Simulation summary

1. Na6O(SO4)2 (Fm-3m), at 300 K: r2SCAN frequency below which heat is carried in 100 nm grains (50%) 81 cm-1, frequency below which heat is carried in 100 nm grains (90%) 163 cm-1
2. Pd(SeO3)2 (P21/c), at T = 300 K: r2SCAN lattice thermal conductivity (a) 18 W/(m K), lattice thermal conductivity (b) 8.1 W/(m K), lattice thermal conductivity (c) 13 W/(m K)
3. ZrTi2Ni2Pd2As4 (Pm), electrons: r2SCAN + SOC (remark: The undoped crystal's own electrons and holes change the coefficient by 10 μV/K or more up to 10²¹ per cm³ at 300 K, up to 10²¹ at 600 K and up to 10²¹ at 900 K, and the second set's often at heavier doping and lower temperature too. Those values hang on the overlap, and on giving electrons and holes the same relaxation time. r2SCAN can close a real gap) Seebeck coefficient at 300 K (doping 1e+18 per cm³) -14 μV/K, Seebeck coefficient at 300 K (doping 1e+19 per cm³) -15 μV/K, Seebeck coefficient at 300 K (doping 1e+20 per cm³) -22 μV/K, Seebeck coefficient at 300 K (doping 1e+21 per cm³) -48 μV/K
4. MgCdZn2Se4 (I-42m): r2SCAN and r2SCAN+rVV10 electronic permittivity 5.77, ionic permittivity 2.98, refractive index 2.40, birefringence 0.005, reflectance below the gap 0.170, electronic polarisability 29.0 Å³ per formula unit
5. Ru2O3F3 (R-3): r2SCAN mean on site force constant (Ru) 530 N/m, mean on site force constant (O) 236 N/m, mean on site force constant (F) 119 N/m
6. AgAlTeS (Cc), electrons: r2SCAN + SOC Seebeck coefficient at 600 K (doping 1e+18 per cm³) -370 μV/K, Seebeck coefficient at 600 K (doping 1e+19 per cm³) -184 μV/K, Seebeck coefficient at 600 K (doping 1e+20 per cm³) -64 μV/K
7. LaAg(CO3)2 (C2/c), electrons: r2SCAN + SOC Seebeck coefficient at 900 K (doping 1e+18 per cm³) -615 μV/K, Seebeck coefficient at 900 K (doping 1e+19 per cm³) -417 μV/K, Seebeck coefficient at 900 K (doping 1e+20 per cm³) -225 μV/K, Seebeck coefficient at 900 K (doping 1e+21 per cm³) -65 μV/K
8. ω-hafnium: r2SCAN plasma energy (a) 3.6 eV, plasma energy (c) 3.4 eV
9. InB5O8(OH)2 (C2), at T = 300 K: r2SCAN lattice thermal conductivity (a) 16 W/(m K), lattice thermal conductivity (b) 16 W/(m K), lattice thermal conductivity (c) 15 W/(m K)
10. BiInTeO6 (P-31c), at T = 600 K: r2SCAN frequency below which heat is carried (50%) 55 cm-1, frequency below which heat is carried (90%) 343 cm-1
11. CaAl2Ge2 (P-3m1): HSE06 + SOC undoped conductivity over relaxation time (a, 300 K) 11 ×10¹⁸ per Ω m s, undoped conductivity over relaxation time (a, 600 K) 17 ×10¹⁸ per Ω m s, undoped conductivity over relaxation time (a, 900 K) 25 ×10¹⁸ per Ω m s, undoped conductivity over relaxation time (c, 300 K) 3.9 ×10¹⁸ per Ω m s, undoped conductivity over relaxation time (c, 600 K) 6.4 ×10¹⁸ per Ω m s, undoped conductivity over relaxation time (c, 900 K) 10 ×10¹⁸ per Ω m s
12. aluminum arsenate (Cmmm), at T = 300 K: r2SCAN lattice thermal conductivity within one 100 nm grain (a) 24 W/(m K), lattice thermal conductivity within one 100 nm grain (b) 13 W/(m K), lattice thermal conductivity within one 100 nm grain (c) 40 W/(m K)
13. Ca7H12Cl2 (P-6), hole-type charge carriers: r2SCAN + SOC (remark: The holes are so heavy that they may hop rather than move in bands, which the calculation assumes) Seebeck coefficient at 600 K (doping 1e+18 per cm³) 808 μV/K, Seebeck coefficient at 600 K (doping 1e+19 per cm³) 609 μV/K, Seebeck coefficient at 600 K (doping 1e+20 per cm³) 411 μV/K, Seebeck coefficient at 600 K (doping 1e+21 per cm³) 210 μV/K
14. barium neodymium niobate (Fm-3m): r2SCAN (remark: has imaginary modes; without LO-TO splitting) highest zone-center phonon frequency 814 cm⁻¹
15. LiBa2AlS4 (P21/m), hole-type charge carriers: HSE06 + SOC Seebeck coefficient at 900 K (doping 1e+18 per cm³) 702 μV/K, Seebeck coefficient at 900 K (doping 1e+19 per cm³) 504 μV/K, Seebeck coefficient at 900 K (doping 1e+20 per cm³) 308 μV/K, Seebeck coefficient at 900 K (doping 1e+21 per cm³) 131 μV/K
16. Zn3In2Te6 (R3): r2SCAN and r2SCAN+rVV10 (remark: signs depend on the cell's orientation) Pockels coefficient (r33) -7.95 pm/V, Pockels coefficient (r13) 2.73 pm/V, Pockels coefficient (r51) 2.03 pm/V, Pockels coefficient (r11) -0.44 pm/V, Pockels coefficient (r41) 0.10 pm/V, Pockels coefficient (r22) -0.03 pm/V
17. B2 MnNi (Pm-3m): r2SCAN vibrational free energy (50 K) 38 meV/atom, vibrational free energy (100 K) 36 meV/atom, vibrational free energy (200 K) 23 meV/atom, vibrational free energy (298 K) 0.0 meV/atom, vibrational free energy (600 K) -113 meV/atom, vibrational free energy (1000 K) -323 meV/atom
18. BaCO3 (Pmmn), electrons: HSE06 + SOC Seebeck coefficient at 300 K (doping 1e+18 per cm³) -750 μV/K, Seebeck coefficient at 300 K (doping 1e+19 per cm³) -552 μV/K, Seebeck coefficient at 300 K (doping 1e+20 per cm³) -356 μV/K, Seebeck coefficient at 300 K (doping 1e+21 per cm³) -173 μV/K
19. ordered MoSe0.5S1.5 (P3m1): HSE06 + SOC undoped conductivity over relaxation time (a, 600 K) 0.00011 ×10¹⁸ per Ω m s, undoped conductivity over relaxation time (a, 900 K) 0.0081 ×10¹⁸ per Ω m s
20. InSbS (Cm): HSE06 + SOC undoped Seebeck coefficient (600 K) -372 μV/K, undoped Seebeck coefficient (900 K) -256 μV/K
21. Ag3SnCl2F6 (C2/m): r2SCAN mean phonon frequency (Ag) 85 cm-1, mean phonon frequency (Sn) 207 cm-1, mean phonon frequency (Cl) 165 cm-1, mean phonon frequency (F) 269 cm-1
22. zinc titanium nitride (I-42d): r2SCAN strongest Raman line 623 cm-1, strongest Raman line percent of area 37, strongest Raman line efficiency 980 ×10⁻⁹ per cm per sr, total Raman efficiency 2600 ×10⁻⁹ per cm per sr, mean electronic permittivity 7.40
23. Al10Si2O19 (Pm): r2SCAN strongest infrared line 480 cm-1, strongest infrared line's intensity 1120 km/mol, total infrared intensity 22311 km/mol, highest polar longitudinal frequency 1110 cm-1
24. NdHo3S6 (P21/m): r2SCAN highest polar longitudinal frequency 353 cm-1
25. NaNbSe2 (P63/mmc), conduction electrons: HSE06 + SOC Seebeck coefficient at 300 K (doping 1e+18 per cm³) -578 μV/K, Seebeck coefficient at 300 K (doping 1e+19 per cm³) -381 μV/K, Seebeck coefficient at 300 K (doping 1e+20 per cm³) -195 μV/K, Seebeck coefficient at 300 K (doping 1e+21 per cm³) -68 μV/K
26. CaMgSnF6 (P312): r2SCAN (remark: has imaginary modes) electronic permittivity 2.49, refractive index 1.58, birefringence 0.007, reflectance below the gap 0.050, electronic polarisability 10.7 Å³ per formula unit, highest polar longitudinal frequency 516 cm-1
27. HoPtSb (F-43m), hole-type charge carriers: r2SCAN + SOC (remark: The undoped crystal's own electrons and holes change the coefficient by 10 μV/K or more up to 10¹⁹ per cm³ at 600 K and up to 10¹⁹ at 900 K, and the second set's often at heavier doping and lower temperature too. Those values hang on the gap, and on giving electrons and holes the same relaxation time. In the DFT code and without spin-orbit coupling, HSE06 gives these bands a gap of 0.74 eV) Seebeck coefficient at 900 K (doping 1e+18 per cm³) 41 μV/K, Seebeck coefficient at 900 K (doping 1e+19 per cm³) 174 μV/K, Seebeck coefficient at 900 K (doping 1e+20 per cm³) 152 μV/K
28. aeschynite-type YCrWO6, at T = 600 K: r2SCAN+U lattice thermal conductivity within one 100 nm grain (a) 2.6 W/(m K), lattice thermal conductivity within one 100 nm grain (b) 3.0 W/(m K), lattice thermal conductivity within one 100 nm grain (c) 3.9 W/(m K)
29. AlSiO3 (P-31m): r2SCAN strongest infrared line 807 cm-1, strongest infrared line's intensity 1499 km/mol, total infrared intensity 4010 km/mol, highest polar longitudinal frequency 997 cm-1
30. KNaSi2O5 (P21/c), at T = 600 K: r2SCAN frequency below which heat is carried (50%) 82 cm-1, frequency below which heat is carried (90%) 684 cm-1
31. La3YS6 (R-3), conduction electrons: HSE06 + SOC Seebeck coefficient at 300 K (doping 1e+18 per cm³) -680 μV/K, Seebeck coefficient at 300 K (doping 1e+19 per cm³) -481 μV/K, Seebeck coefficient at 300 K (doping 1e+20 per cm³) -283 μV/K, Seebeck coefficient at 300 K (doping 1e+21 per cm³) -92 μV/K
32. Fe2AlB2 (Cmmm), at 300 K: r2SCAN median free path (heat carriers) 65 nm, median speed (heat carriers) 4.1 km/s, median lifetime (heat carriers) 15 ps